4H-SiC, palladium-on-carbon substitution, 4H polytype, C(h) site, q = +2, no phonon-carrier scattering, defect concentration 1×10²⁰ cm⁻³, directionally averaged / r2SCAN + T-matrix and Boltzmann transport (remark: this method missed its lab check on dopants that give free carriers; the defect's scattering is probably a little low) / lattice thermal conductivity at 300 K (with only the defect's force-constant change) 200 W/(m K)
wurtzite AlN in P63mc, P on N's site, charge +1, 1 unpaired electron, no free-carrier scattering, 1e20 defects/cm³, averaged over directions / HSE06 (partly with r2SCAN force constants) + T-matrix and Boltzmann transport (remark: the same calculation in r2SCAN missed its lab check on dopants that give free carriers; leaves out scattering by the defect's spin or reorientation) / lattice thermal conductivity at 300 K (with only the defect's mass change) 290 W/(m K)
alpha-Al₂O₃ in R-3c, ruthenium-on-aluminum substitution, defect charge -1, conc. 1E20 cm-3, w/o free-carrier scattering, directional avg. / PBEsol (partly with r2SCAN force constants) + T-matrix and Boltzmann transport (remark: the same calculation in r2SCAN missed its lab check on dopants that give free carriers) / lattice thermal conductivity at 300 K (with only the defect's mass change) 29.1 W/(m K)
C in Fd-3m, Pd on C's site, charge -1, 3 unpaired electrons, no free-carrier scattering, 1e20 defects/cm³ / PBEsol (partly with r2SCAN force constants) + T-matrix and Boltzmann transport (remark: the same calculation in r2SCAN missed its lab check on dopants that give free carriers; leaves out scattering by the defect's spin or reorientation; from a small supercell, whose images affect the defect strongly) / lattice thermal conductivity at 300 K (with only the defect's mass change) 541 W/(m K) / lattice thermal conductivity at 300 K (with only the defect's force-constant change) 854 W/(m K)
GaAs (gallium arsenide), copper-on-gallium substitution, charge state -2, free-carrier scattering neglected, defect concentration 1 × 10²⁰ cm⁻³ / PBEsol (partly with r2SCAN force constants) + T-matrix and Boltzmann transport (remark: the same calculation in r2SCAN missed its lab check on dopants that give free carriers; the defect's scattering is probably a little low; the change in the bonds probably reaches beyond the atoms calculated) / lattice thermal conductivity at 300 K (free paths limited by boundaries to 20 nm) 5.49 W/(m K) / lattice thermal conductivity at 300 K (free paths limited by boundaries to 100 nm) 11.6 W/(m K) / lattice thermal conductivity at 300 K (free paths limited by boundaries to 1000 nm) 21.4 W/(m K)
Si, platinum on a lattice site, charge state +1, 1 unpaired electron, free-carrier scattering neglected / HSE06 (partly with r2SCAN force constants) + T-matrix and Boltzmann transport (remark: the same calculation in r2SCAN missed its lab check on dopants that give free carriers; leaves out scattering by the defect's spin or reorientation; rough, as its electronic state depends on the k-points) / lattice thermal conductivity at 300 K (1e17 defects/cm³) 168 W/(m K) / lattice thermal conductivity at 300 K (1e18 defects/cm³) 147 W/(m K) / lattice thermal conductivity at 300 K (1e19 defects/cm³) 99.9 W/(m K) / lattice thermal conductivity at 300 K (1e20 defects/cm³) 41.0 W/(m K)
ZnInGaO₄ (zinc indium gallium oxide) in R3m, sulfur-on-oxygen substitution, ordered model, O site with 1 Ga and 3 Zn nearest neighbors, neutral defect density 1e20 cm⁻³, isotropic average / r2SCAN + T-matrix and Boltzmann transport (remark: this method missed its lab check; the real, disordered material conducts heat much less well) / lattice thermal conductivity at 300 K (with only the defect's mass change) 24.6 W/(m K) / lattice thermal conductivity at 300 K (with only the defect's force-constant change) 22.1 W/(m K)
Ge, copper on a lattice site, charge state -3, free-carrier scattering neglected, defect concentration 1 × 10²⁰ cm⁻³ / PBEsol (partly with r2SCAN force constants) + T-matrix and Boltzmann transport (remark: the same calculation in r2SCAN missed its lab check on dopants that give free carriers; from a small supercell, whose images affect the defect strongly; the host's gap nearly or wholly closes in this functional; sensitive to a small gap between the defect's levels) / lattice thermal conductivity at 300 K (free paths limited by boundaries to 20 nm) 5.72 W/(m K) / lattice thermal conductivity at 300 K (free paths limited by boundaries to 100 nm) 10.6 W/(m K) / lattice thermal conductivity at 300 K (free paths limited by boundaries to 1000 nm) 17.8 W/(m K)